* SrGaN in P4/nmm, -3% strain along [100], no Poisson relaxation: rev-vdW-DF2 density of states within about 0.2 eV of the Fermi level 0.174 states/eV per atom, energy relative to the unstrained cell 5.955 meV/atom, uniaxial stress, positive in tension -3.434 GPa